DFT results

Formula  Symmetry  Functional  Real relative permittivity (n² − k²) at 633 nm  Imaginary part of the dielectric function at 633 nm
tetragonal barium silver phosphide (BaAg₂P₂)  I4/mmm  r2SCAN meta-GGA  9.0  12